First-principles data

HSE06 gives alpha-caesium tetraiodocadmate in P2<sub>1</sub>/m a calculated min. direct gap of 3.77 eV, a calculated energy gap including spin-orbit interaction of 3.54 eV and a calculated lowest direct energy gap with spin–orbit effects of 3.54 eV.
r²SCAN+rVV10 gives Bi3 P1 S3 in P2<sub>1</sub>/m a calculated min. direct gap of 0.67 eV and a calculated energy gap including spin-orbit interaction of 0.00 eV.